Calculated properties

When the splitting of the silicon–hydrogen bond of Si(OSiH3)3–H (a cluster mimicking the native oxide film on silicon) by OH⁻ in water (1 M etchant, 3 more waters treated explicitly, associative channel) is calculated with ωB97M-V/C-PCM//B3LYP-D4 (remark: this method missed its lab check), the Gibbs energy of the product complex relative to the separated reactants (25 °C) is -106.6 kJ/mol.
When substitutional chromium on the aluminum site in corundum (alumina) (net spin moment: 2 μB for charge +1, 3 μB for charge 0) is calculated with DD-r2SCAN, the mass-weighted displacement ΔQ between the charge states (+1/0) is 0.97 amu^½ Å and the largest displacement of an atom between the charge states (+1/0) is 0.09 Å.
When the reaction La-O + H2O → La-OH + H-O of one molecule with one La-O bond in La2Si2O7 in the amorphous state (attack at the La of one LaO8 unit, on a typical 2.43 Å bond whose leaving O is linked to 1 Si and 2 La at 108° and 157° to it) is calculated with r2SCAN+rVV10 (remark: this method missed its lab check on reaction energies; a learned potential made the glass; other bonds change too; the search is unsure in glasses with a metal), the free energy of reaction (each gas at 1 bar, 25 °C) is 0.16 eV, the free energy of reaction (each gas at 1 bar, 400 °C) is 0.78 eV and the free energy of reaction (each gas at 1 bar, 900 °C) is 1.55 eV.
We ran LAK on r2SCAN geometries on an O atom (bonded to 1 In, 1 Ga and 1 Zn; 3.67 Å from the defect) at an O vacancy (charge 0; the missing O was bonded to 2 In and 1 Ga; nearest metals In at 1.5 Å, In at 1.6 Å, Ga at 2.9 Å, Ga at 3.1 Å and In at 3.4 Å) in amorphous indium gallium zinc oxide with an atomic ratio of In:Ga:Zn = 3:1:2 (remark: such values missed their lab check; a learned potential made the glass; it may ionize in a larger cell; includes a lasting rearrangement of the glass) and found that its quadrupole coupling C_Q of ¹⁷O is 4.37 MHz.